First-principles data

formula & symmetry & functional & result & measured \\
\hline
La4Sb3 & #220 & r2SCAN & computed energy band gap 0.00 eV & band gap = 0 eV (anti-Th3P4 type, a metal, no gap) \\
Li5Ti3Ge2O5(BO3)5 & P21/m & the static χ⁽²⁾, static, by perturbation theory & maximum static SHG coefficient for parallel polarizations 0.00 pm/V; powder-averaged static SHG coefficient 0.00 pm/V & - \\
lutetium borate (LuBO3) & #182 & r2SCAN & ΔEf -3.30 eV per atom & - \\
AuAlS2 & #166 & r2SCAN+rVV10 & K0 91 GPa & - \\